Formula, Space group, Theory, Density of states N(E) averaged over approximately EF ± 0.2 eV [states/eV per atom], Voigt–Reuss–Hill shear modulus [GPa], Hill-averaged Young's modulus [GPa], C11 [GPa], C12 [GPa], C44 [GPa]
WNi3, Pm-3n, GGA-PBEsol, 0.239, 55.76, 156.5, 502.7, 154.0, 19.42